First-principles data

Formula & Space group & System & Functional & Remark & Result \\
\hline
bixbyite indium sesquioxide & - & Mo(In)-O(i) pair, lowest-energy configuration for each charge state & HSE06 & not checked against measurements & transition level above valence band (+3/+1) 1.16 eV \\
α-aluminium oxide & - & Nb(Al), total spin moment of 0 μB in the +2 charge state and 1 μB in the +1 charge state & HISS & this method missed its lab check & transition level above valence band (+2/+1) 3.97 eV; transition level below conduction band (+2/+1) 5.47 eV \\
AlAs8Ga7 & F-43m & Cr(Ga), ordered compound, not a random alloy, Wyckoff site 4a, 4 × As at d_avg = 2.46 Å & HSE06 & spin-orbit coupling matters here, and is left out; less sure for a partly filled d or f shell; this method missed its lab check & transition level above valence band (+1/0) 0.16 eV; transition level below conduction band (+1/0) 1.32 eV; transition level above valence band (0/-1) 0.67 eV; transition level below conduction band (0/-1) 0.82 eV \\
HfSiO4 & I41/amd & N on O's site, net spin 2 μB at charge +3 and 1 μB at charge +2, in a metastable form at charge +2 & r2SCAN & one charge is never the lowest (negative U); the same atoms are lower as another defect; the spin is unsure; this method missed its lab check & transition level above valence band (+3/+2) 0.80 eV; transition level below conduction band (+3/+2) 5.20 eV \\
wurtzite ZnO & P63mc & Cu on Zn's site next to N on O's site, in its lowest form at each charge & DD-r²SCAN & not checked against measurements & transition level above valence band (+2/0) 1.02 eV; pressure coefficient of the transition level's height above the valence band (+2/0) -50 meV/GPa; pressure coefficient of the transition level's depth below the conduction band (+2/0) 66 meV/GPa \\
α-molybdic oxide & Pnma & Se(O), 4c site, 1-fold coordinated by molybdenum, average site–Mo distance 1.67 Å & G₀W₀@r²SCAN + r²SCAN+rVV10 relaxation energies & an unsure finite-size correction; the host's gap is unsure; not converged with the cell's size; not checked against measurements & transition level above valence band (+6/+4) 0.96 eV \\
zinc-blende CdTe & F-43m & vacancy of Cd, in its lowest form at each charge & HSE06 & not checked against measurements & transition level above valence band (0/-2) 0.55 eV; pressure coefficient of the transition level's height above the valence band (0/-2) -71 meV/GPa; pressure coefficient of the transition level's depth below the conduction band (0/-2) 157 meV/GPa \\
alpha-quartz germanium oxide & P3121 & V(Ge), spin state with total moment 0 μB for defect charge 0 and 1 μB for defect charge -1, metastable form of the defect at charge -1 & r2SCAN & one charge is never the lowest (negative U); this method missed its lab check & transition level above valence band (0/-1) 4.00 eV; transition level below conduction band (0/-1) 0.22 eV \\
cubic lanthanum(III) oxide & Ia-3 & S(O) & HSE06 & r2SCAN misplaces the host's 4f levels; an unsure finite-size correction; the host's gap may be too narrow & transition level above valence band (+6/+2) 1.37 eV; transition level below conduction band (+6/+2) 3.57 eV \\
antiferrodistortive strontium titanium oxide & - & Hg(Ti), spin state with total moment 0 μB for defect charge 0 and 1 μB for defect charge -1, metastable form of the defect at charge 0 & DD-r²SCAN & one charge is never the lowest (negative U); depends on the cell's size; may include a distortion of the host itself & transition level above valence band (0/-1) 1.18 eV; transition level below conduction band (0/-1) 2.58 eV \\
diamond-cubic germanium & - & N(Ge)-Sn(Ge) pair, lowest-energy configuration for each charge state & HSE06 & - & transition level above valence band (0/-1) 0.46 eV; pressure coefficient of the transition level's height above the valence band (0/-1) 20 meV/GPa; pressure coefficient of the transition level's depth below the conduction band (0/-1) 31 meV/GPa \\
m-hafnium dioxide & - & Ca(Hf)-S(O) pair, lowest-energy configuration for each charge state & HSE06 & not checked against measurements & transition level above valence band (0/-2) 2.75 eV; pressure coefficient of the transition level's height above the valence band (0/-2) -14 meV/GPa; pressure coefficient of the transition level's depth below the conduction band (0/-2) 15 meV/GPa \\
ZrSiO4 & I41/amd & N on O's site & G₀W₀@r²SCAN + r²SCAN relaxation energies & an unsure finite-size correction; the carriers may be the host's own; a charge may not be stable; the host's gap may be too narrow; not converged with the cell's size; not checked against measurements & transition level above valence band (+5/+4) 0.49 eV \\
wurtzite beryllia & P63mc & F(O), total spin moment of 0 μB in the -1 charge state and 1 μB in the -2 charge state & HSE06 & one charge is never the lowest (negative U) & transition level above valence band (-1/-2) 9.39 eV; transition level below conduction band (-1/-2) 0.17 eV \\
S3SeZn4 & P-43m & Cl(S), atomically ordered alloy & HSE06 & a charge may not be stable; the host's gap may be too narrow; this method missed its lab check & transition level above valence band (+1/-1) 2.96 eV; transition level below conduction band (+1/-1) 0.07 eV \\
Ag_Mo in free-standing monolayer 2H-MoTe2 & - & - & HSE06 & the defect holds the carrier little better than the perfect sheet does; such values missed their lab check & transition level above valence band (-1/-2) 1.66 eV; transition level below conduction band (-1/-2) -0.09 eV; transition level relative to the vacuum level (-1/-2) -3.55 eV \\